- scheelite-type CeGeO₄: HSE06 hybrid DFT calculated least direct gap 3.33 eV
- Ca2InN (space group Cmcm): r²SCAN, from the Fermi surface mean plasma frequency 2.79 eV
- Sc₄N₃H (space group R3̄m): r2SCAN meta-GGA volume 11.5 Å³/atom
- AuAlGeSe₄ (space group Pc): HSE06 hybrid DFT calculated band gap 2.18 eV
- Li3LaSbAs (space group P2/m), gap: G0W0, wavelength: 1064, thickness: 500: an independent-particle absorption spectrum (r²SCAN, shifted to G0W0's gap) calculated height of the onset of absorption above the band gap 0.52 eV, spread of the onset of absorption between polarisations 0.35 eV, absorption coefficient at 1064 nm 0.93 per μm, limiting solar efficiency of a film 500 nm thick 14.2 %, refractive index at 1064 nm 3.81, birefringence at 1064 nm 0.246
- MgHCl (space group P4/nmm): r2SCAN meta-GGA density 2.30 g/cm³, energy above competing phases 121 meV/atom, cohesive energy 2.88 eV/atom
- Sr₃GeN (space group Pnma): r²SCAN+rVV10 net magnetic moment 0.00 μB/atom
- TlIn₃Te₂ (space group P3m1): PBEsol with the coupling to phonons Sommerfeld coefficient γ 6.35 mJ/(mol K²)